Computed values

Task: estimate the AM05 result for rhombohedral HgCaSe2 in R-3m (remark: without LO-TO splitting).
Answer: highest zone-center phonon frequency 188 cm⁻¹

Task: estimate the r2SCAN+D3(BJ) result for Ag3Au3TaNbS8 in C222.
Answer: calculated band gap 1.3 eV

Q: What does HSE06 give for Cd5SSe3Te in I4mm?
A: The calculated band gap is 0.0 eV.

Task: estimate the r2SCAN+D3(BJ)-ATM result for monoclinic Ag2SiS3 in Cc (-2% uniaxial deformation along [010]).
Answer: mean electronic relative permittivity 6.267 and long-wavelength refractive index (mean over directions) 2.503

Task: estimate the r2SCAN result for hexagonal SnCuLa3Se7 in P63 (-1.5% uniaxial deformation along [11-20]).
Answer: volume 27 Å³ per atom

Task: estimate the HSE06 result for cubic ScGd3S in Pm-3m.
Answer: calculated band gap 0.0 eV

Task: estimate the mBEEF result for tetragonal Zr2HfScN in P4/mmm.
Answer: density of states within about 0.2 eV of the Fermi level 0.898 states/eV per atom

Task: estimate the SevenNet-0 (machine-learned potential) result for orthorhombic Zn2Mg3Se2Te3 in Imm2.
Answer: formation energy -0.8 eV per atom